- AlNiCoAs (010) (No. 26), 17.1 Å film: AM05 DOS near E_F (about ±0.2 eV) 0.434 states/eV per atom
- rock-salt HfN (001) (No. 225), 9.0 Å film: DFT (r2SCAN) DOS near E_F (about ±0.2 eV) 0.426 states/eV per atom